a-InGaZnO4 cooled at a rate of 270 × 10¹² K/s, Zn atom (bonded to 4 O; 3.50 Å from the defect) at interstitial H (charge +1; as a hydroxyl; nearest metals Zn at 2.4 Å, In at 2.6 Å, Ga at 2.6 Å, In at 2.8 Å and In at 2.9 Å) by HSE06 on r2SCAN geometries (remark: such values missed their lab check; a learned potential made the glass) -> ⁶⁷Zn quadrupole coupling constant (C_Q) -22.1 MHz